DFT results

At the HSE06 ΔSCF on r2SCAN+rVV10 geometries level, an O atom (in C9H17N2O3Ti; bonded to C and O) of the adsorbed product of the step O-Ti(C5H5)(NMe2)2* + O3 → O-Ti(NMe2)2(C5H5O3)* (earlier: TiCp(NMe2)3 binds at O-H and loses NMe2 as HNMe2) on hydroxylated α-cristobalite SiO2(101) (single silanols, 4.9 OH/nm²) (adsorbed at a surface density of 0.61 × 10¹⁴ per cm²) (remark: not checked against measurements; the product may have lower forms; less sure, as electrons probably drifted into a level that the hole pulls down) shows a core-level O 1s binding-energy shift (relative to O bonded to O in gaseous O3) of -2.40 eV.

At the PBEsol ΔSCF on HSE06 geometries level, an added O atom (bonded to 1 H at 0.96 Å and 2 Al at 1.84 to 2.05 Å; 0.7 Å into the amorphous Al2O3 from the interface) at an As dangling bond (backed by one Al, one Ga and one In) with added OH (charge -1; spin moment 1 μB; 0.1 Å into the In0.5Ga0.5As from the interface) in a stack of overlayer of Al2O3 on (001)-oriented In0.5Ga0.5As terminated by arsenic atoms (remark: atoms' shifts narrowly missed their lab check; one small model of the interface; the alloy is an ordered stand-in; the mean of any spin-split line; the passivant doesn't stay bonded at the defect; the defect has rebonded away from its first site) shows a core-level O 1s binding-energy shift (relative to the mean line inside the amorphous Al2O3 without the defect) of -0.40 eV.